DFT results

S substituting for Ti at the (101) twin boundary in C54 TiSi2, 1.24 solute atoms per nm², with a the shortest axis and c the longest | RPBE (remark: not checked against measurements) | segregation energy relative to the equivalent site in bulk TiSi$_2$ (negative if bound), most stable site -0.37 eV